Simulation summary

scheelite-type strontium tungstate / PBEsol / CBM effective mass 2.92 m_e
PbSn4Te5 (I4/mmm), +2% biaxial strain in the (100) plane / rSCAN / theoretical electronic band gap 0.19 eV